Calculated properties

[a sum over the Fermi surface (r²SCAN on LDA's structure, without spin-orbit coupling)] Zr4PSI4 in P2/m, No. 10: ρ × λ (worst-case axis) = 242.0 10⁻¹⁶ Ω m², current spin polarisation (positive for majority spin) = 0.0 %
[r2SCAN] LaP3O9 (lanthanum metaphosphate) in C222_1, No. 20: total (electronic + ionic) dielectric constant = 7.2
[r2SCAN] SnGe2O5 in P-1, No. 2: electron density-of-states effective mass = 0.95 m_e, lightest principal electron mass = 0.60 m_e, effective electron mass mn* in the direction of largest mass = 1.53 m_e, vertical energy gap from the conduction band edge to the next band up = 1.79 eV, m*_DOS,h = 3.79 m_e, smallest principal effective mass of holes = 0.99 m_e
[r2SCAN] Na6Ga19N18 in P3m1, No. 156: calculated VBM–CBM gap = 0.00 eV
[r²SCAN, for the best-conducting or the mean polarisation] CaZnAl in Pnma, No. 62: energy of the first plasmon for the polarisation of highest conductivity or averaged over polarisations = 12.43 eV
[r2SCAN] Cs2TiN2 in Ibam, No. 72: E_form = -0.78 eV per atom
[r²SCAN+U] Ca2CuFeO6 in R-3: cell volume per atom = 10.5 A^3/atom
[r2SCAN] Ba2SmTaO6 (barium samarium tantalate) in C2/m, No. 12: total (electronic + ionic) dielectric constant = 37.7; vs measured: Ba2SmTaO6 (phase not stated): static permittivity 37.6 (ceramic, microwave frequency)